Simulation summary

Q: What does r2SCAN give for La3BiO2S4 [No. 11] (temperature: 300, carriers: electrons, doping: 19)?
A: The ratio of the best axis's peak power factor with electrons at 300 K by AMSET to the worst axis's at that doping is 1000, the peak figure of merit with electrons at 300 K for an assumed lattice is 0.31, the electrons' deformation potential is 1.3 eV and the electronic permittivity, as AMSET was given it is 6.1.

Q: What does r2SCAN give for Si30BC28N [No. 143] (temperature: 300, carriers: electrons, doping: 19)?
A: The ratio of the best axis's peak power factor with electrons at 300 K by AMSET to the worst axis's at that doping is 20.2, the peak figure of merit with electrons at 300 K for an assumed lattice is 0.65, the electrons' deformation potential is 3.1 eV, the electronic permittivity, as AMSET was given it is 6.7, the static permittivity, as AMSET was given it is 10.1 and the polar phonon's effective energy is 117 meV.